Computed values

TaNb₂WRu₂ intermetallic (No. 99) by TPSS → density of states within about 0.2 eV of the Fermi level 0.827 states/eV per atom
BiSbTe₃ (No. 62) by DFT-PBE → hole mass (harmonic mean over directions) 0.169 m_e [expt.: BiSbTe3 (R-3m): hole mass 0.14 m_e (single crystal, cyclotron mass, field normal to sample surface, p-type metallic sample, Shubnikov-de Haas oscillations)]
ordered In₀.₆Ga₀.₄N (No. 166) by MACE-MPA-0 (machine-learned potential) → elastic constant C44 87.83 GPa, Poisson's ratio (Hill average) 0.288, longitudinal speed of sound in a polycrystal 6.146 km/s, transverse speed of sound in a polycrystal 3.351 km/s, elastic Debye temperature 490.5 K
K₂Y₂S₃O (No. 6) by DFT-PBEsol (remark: doubtful) → electron effective mass 0.58 m_e
calcium cadmium zinc oxide CaCd₂ZnO₄ (No. 156) by DFT-PBEsol → density 5.364 g/cm³, mean distance to the nearest neighbour 2.104 Å, lattice constant a 3.556 Å, lattice constant c 11.15 Å, mean distance from the Ca site to its 4 nearest neighbours 2.183 Å
strontium nickel arsenide Sr₃Ni₂As₄ (No. 15) by DFT-PBE → magnetic moment 0.00 μB/atom
ordered Hf₀.₇₅Ti₀.₂₅N (No. 11), +1.2% biaxial strain in the (100) plane by PET-OMat-S (machine-learned potential) → energy relative to the unstrained cell 4.782 meV/atom, mean in-plane stress, positive in tension 5.566 GPa
iron gallium telluride FeGa₂Te₄ (No. 111), +1% biaxial strain in the (001) plane by DFT-PBEsol (remark: not the ground state) → density of states within about 0.2 eV of the Fermi level 0.469 states/eV per atom, spin polarisation near the Fermi level -62.08 %, largest spin moment on one atom 3.026 μB, energy relative to the unstrained cell 0.877 meV/atom, mean in-plane stress, positive in tension 0.518 GPa
hafnium silicate (No. 44) by DFT (r2SCAN) (remark: doubtful) → hole mass (harmonic mean over directions) 2.478 m_e
ZrNbCN (R3m), on the lattice of TiNbCN by DFT-PBEsol → density of states within about 0.2 eV of the Fermi level 0.288 states/eV per atom, mean Fermi velocity 7.561 10⁵ m/s
YMg2 (P6/mmm) by DFT-PBEsol → density 3.003 g/cm³, mean distance to the nearest neighbour 3.084 Å, lattice constant a 5.195 Å, lattice constant c 3.253 Å, mean distance from the Mg site to its 3 nearest neighbours 2.999 Å
ordered ZnS₀.₅Te₀.₅ (No. 156), P3m1 order with 38% unlike pairs by DFT-PBE → volume 24.6 Å³/atom